Computed values

Within r2SCAN + spin-orbit coupling, C12H8Cl2N2O2Os (space group Pc) is found to have a SOC-induced valence-band spin splitting of 12 meV, a k-linear spin-splitting coefficient of the valence band of 0.08 eV Å and an energy separation of the spin-split conduction bands of 0.00 meV.
Within r2SCAN + spin-orbit coupling, Ti2Na5F13 (space group C2/m) is found to have a SOC-induced valence-band spin splitting of 0.00 meV, a k-linear spin-splitting coefficient of the valence band of 0.00 eV Å, an energy separation of the spin-split conduction bands of 0.00 meV and a conduction-band spin-splitting constant α of 0.00 eV Å.
Within r2SCAN + spin-orbit coupling, TiPbO3 (space group P21/c) is found to have a SOC-induced valence-band spin splitting of 0.00 meV, a k-linear spin-splitting coefficient of the valence band of 0.00 eV Å, an energy separation of the spin-split conduction bands of 0.00 meV and a conduction-band spin-splitting constant α of 0.00 eV Å.
C10H15N3O8 (space group P1) was studied in r2SCAN + spin-orbit coupling, where its SOC-induced valence-band spin splitting equals 0.00 meV and its energy separation of the spin-split conduction bands equals 0.00 meV.
SrBaSbI (space group R3m) was studied in r2SCAN + spin-orbit coupling, where its SOC-induced valence-band spin splitting equals 0.00 meV, its energy separation of the spin-split conduction bands equals 0.00 meV and its conduction-band spin-splitting constant α equals 0.12 eV Å.
CuLiF2 (space group R-3m) was studied in r2SCAN + spin-orbit coupling, where its SOC-induced valence-band spin splitting equals 0.00 meV, its k-linear spin-splitting coefficient of the valence band equals 0.00 eV Å, its energy separation of the spin-split conduction bands equals 0.00 meV and its conduction-band spin-splitting constant α equals 0.00 eV Å.
Within r2SCAN + spin-orbit coupling, PtK2Cl6 (space group I4/m) is found to have a SOC-induced valence-band spin splitting of 0.00 meV, a k-linear spin-splitting coefficient of the valence band of 0.00 eV Å, an energy separation of the spin-split conduction bands of 0.00 meV and a conduction-band spin-splitting constant α of 0.00 eV Å.
Na2C6O4Br2·4H2O (space group P-1) was studied in r2SCAN + spin-orbit coupling, where its SOC-induced valence-band spin splitting equals 0.00 meV, its k-linear spin-splitting coefficient of the valence band equals 0.00 eV Å, its energy separation of the spin-split conduction bands equals 0.00 meV and its conduction-band spin-splitting constant α equals 0.00 eV Å.
Ge3BF9 (space group P21/c) was studied in r2SCAN + spin-orbit coupling, where its SOC-induced valence-band spin splitting equals 0.00 meV, its k-linear spin-splitting coefficient of the valence band equals 0.00 eV Å, its energy separation of the spin-split conduction bands equals 0.00 meV and its conduction-band spin-splitting constant α equals 0.00 eV Å.
Within r2SCAN + spin-orbit coupling, Na2RbPO4 (space group I-42m) is found to have a SOC-induced valence-band spin splitting of 0.00 meV and an energy separation of the spin-split conduction bands of 0.00 meV.
WCs2O4 (space group Pnma) was studied in r2SCAN + spin-orbit coupling, where its SOC-induced valence-band spin splitting equals 0.00 meV, its k-linear spin-splitting coefficient of the valence band equals 0.00 eV Å, its energy separation of the spin-split conduction bands equals 0.00 meV and its conduction-band spin-splitting constant α equals 0.00 eV Å.
Sc6PoO12 (space group R-3) was studied in r2SCAN + spin-orbit coupling, where its SOC-induced valence-band spin splitting equals 0.00 meV, its k-linear spin-splitting coefficient of the valence band equals 0.00 eV Å, its energy separation of the spin-split conduction bands equals 0.00 meV and its conduction-band spin-splitting constant α equals 0.00 eV Å.
Within r2SCAN + spin-orbit coupling, Rh2CaP2 (space group P3221) is found to have a SOC-induced valence-band spin splitting of 13 meV, an energy separation of the spin-split conduction bands of 13 meV and a conduction-band spin-splitting constant α of 0.29 eV Å.
ScGeTaO6 (space group P42nm) was studied in r2SCAN + spin-orbit coupling, where its SOC-induced valence-band spin splitting equals 0.00 meV and its energy separation of the spin-split conduction bands equals 0.00 meV.
Within r2SCAN + spin-orbit coupling, NbHSeS (space group R3m) is found to have a SOC-induced valence-band spin splitting of 93 meV and an energy separation of the spin-split conduction bands of 26 meV.
Within r2SCAN + spin-orbit coupling, C4H5N3O5 (space group P-1) is found to have a SOC-induced valence-band spin splitting of 0.00 meV, a k-linear spin-splitting coefficient of the valence band of 0.00 eV Å, an energy separation of the spin-split conduction bands of 0.00 meV and a conduction-band spin-splitting constant α of 0.00 eV Å.
Within r2SCAN + spin-orbit coupling, ThBaLi2Br8 (space group P2/m) is found to have a SOC-induced valence-band spin splitting of 0.00 meV, a k-linear spin-splitting coefficient of the valence band of 0.00 eV Å, an energy separation of the spin-split conduction bands of 0.00 meV and a conduction-band spin-splitting constant α of 0.00 eV Å.
In4IBr3 (space group Cmmm) was studied in r2SCAN + spin-orbit coupling, where its SOC-induced valence-band spin splitting equals 0.00 meV, its k-linear spin-splitting coefficient of the valence band equals 0.00 eV Å, its energy separation of the spin-split conduction bands equals 0.00 meV and its conduction-band spin-splitting constant α equals 0.00 eV Å.
Within r2SCAN + spin-orbit coupling, Ba5V3O12Cl (space group P63/m) is found to have a SOC-induced valence-band spin splitting of 0.00 meV, a k-linear spin-splitting coefficient of the valence band of 0.00 eV Å, an energy separation of the spin-split conduction bands of 0.00 meV and a conduction-band spin-splitting constant α of 0.00 eV Å.
ZrCs3F7 (space group Cm) was studied in r2SCAN + spin-orbit coupling, where its SOC-induced valence-band spin splitting equals 1 meV and its energy separation of the spin-split conduction bands equals 0.00 meV.
SnSr2S3 (space group Immm) was studied in r2SCAN + spin-orbit coupling, where its SOC-induced valence-band spin splitting equals 0.00 meV, its k-linear spin-splitting coefficient of the valence band equals 0.00 eV Å, its energy separation of the spin-split conduction bands equals 0.00 meV and its conduction-band spin-splitting constant α equals 0.00 eV Å.
Within r2SCAN + spin-orbit coupling, Ca3SrN2Br2 (space group Pm) is found to have a SOC-induced valence-band spin splitting of 0.00 meV and an energy separation of the spin-split conduction bands of 0.00 meV.
Within r2SCAN + spin-orbit coupling, CuPS3 (space group P42/mnm) is found to have a SOC-induced valence-band spin splitting of 0.00 meV, a k-linear spin-splitting coefficient of the valence band of 0.00 eV Å, an energy separation of the spin-split conduction bands of 0.00 meV and a conduction-band spin-splitting constant α of 0.00 eV Å.
Na4Y3BiS8 (space group R-3m) was studied in r2SCAN + spin-orbit coupling, where its SOC-induced valence-band spin splitting equals 0.00 meV, its k-linear spin-splitting coefficient of the valence band equals 0.00 eV Å, its energy separation of the spin-split conduction bands equals 0.00 meV and its conduction-band spin-splitting constant α equals 0.00 eV Å.